Crystal	Symmetry	Method	Resistivity times mean free path along worst axis [×10⁻¹⁶ Ω m²]
Sc4CuZn2Al	R-3m	r2SCAN	15.3
AuPt₃Ba₆	P2₁/m	r2SCAN	65.2
In₈Pd₂Ni₃	Cmmm	r2SCAN	12.6
Ce2Ir2Pb	P4/mbm	r2SCAN	19.8